Simulation summary

| Formula | Space group | Case | Theory | Remark | Specific surface energy [J/m²] |
|---|---|---|---|---|---|
| SnHf2 | I4/mmm, no. 139 | (001) surface plane, 4.8 Å thin film | rev-vdW-DF2 | doubtful: it includes the strain energy of another functional's geometry | 2.5 |